Simulation summary

HSE06 (relaxed in HSE06) gives H interstitial in amorphous In-Zn-O (In:Zn = 2:1) (168-atom supercell, sample 6) (remark: a learned potential made the glass; not checked against measurements; the RPA puts such levels lower in energy) a (+1/-1) transition level below the conduction band minimum (most stable site for each charge state, hydride only for charge -1) of -1.20 eV and a CTL (+1/-1) depth from the CBM, most stable site at each charge of -0.84 eV.